{"formula": "otherwise H-covered Si(001)-2×1", "case": "band of the antisymmetric Si-C stretch of C bonded to four Si (mixed with the Si-Cl stretch of Cl bonded to Si; the lower in wavenumber of 2 such; one mode per cell) at the reacting site after the step SiH2Cl2(g) → SiH2Cl* + Cl* (at the two atoms of one dimer (bare Si and bare C)), 2.4 nm² cell", "xc": "DFT-PBEsol", "remark": "not checked against measurements; the product may have lower forms; rough, from few k-points", "per-cell infrared absorption intensity summed over x and y in the surface plane [km/mol]": 220}
{"formula": "alpha-cristobalite SiO₂ (101) surface carrying 4.9 × 10¹⁴ single silanols/cm²", "case": "band of the O-H stretch of OH bonded to Ta (one mode per cell) at the reacting site after the step Ta-O-H* + HfCl4 → Ta-O-HfCl3* + HCl (earlier: TaCl5 binds at O-H and loses Cl as HCl, then H2O replaces the grafted group's Cl with OH, releasing HCl (four times)), 1.6 nm² cell", "xc": "DFT-PBEsol", "remark": "not checked against measurements; the product may have lower forms", "IIR per cell (E ⊥ surface) [km/mol]": 29}
{"formula": "β-Si3N4(0001) with 6.0 NH2 and 6.0 NH per nm²", "case": "band of the bend of CH bonded to two C (mixed with the C-C stretch of CH bonded to two C; the 2nd highest in wavenumber of 9 such; one mode per cell) at the reacting site after the step N-H* + SiPh(OMe)3 → N-SiPh(OMe)2* + MeOH, 1.5 nm² cell", "xc": "rev-vdW-DF2", "remark": "not checked against measurements; the product may have lower forms", "IIR per cell (E ⊥ surface) [km/mol]": 0.7}
{"formula": "InGaZnO₄ (amorphous, surface OH: 6.9 nm⁻²)", "case": "band of the O-H stretch of OH bonded to Ga (one mode per cell) at the reacting site before the step O-H* + TiCl4 → O-TiCl3* + HCl, 1.2 nm² cell", "xc": "DFT-PBEsol", "remark": "not checked against measurements; one small patch, and a learned potential made the glass; rough, from few k-points", "per-cell infrared absorption intensity summed over x and y in the surface plane [km/mol]": 14}
{"formula": "bare Ru(0001)", "case": "band of the in-plane vibration of H bonded to three Ru (the lower in wavenumber of 2 such; one mode per cell) at the reacting site after the step SiHMe3 → SiMe3* + H*, 1.0 nm² cell", "xc": "rev-vdW-DF2", "remark": "not checked against measurements; the product may have lower forms", "IIR per cell (E ⊥ surface) [km/mol]": 0.3}